Computed values

RhAl (CsCl prototype), Σ5 (310)[001] symmetric tilt GB, Mn on Al site, 1 solute atom per 0.84 nm² by RPBE (remark: not checked against measurements) → E_seg,min (from a substitutional site in bulk RhAl, negative if bound) -0.02 eV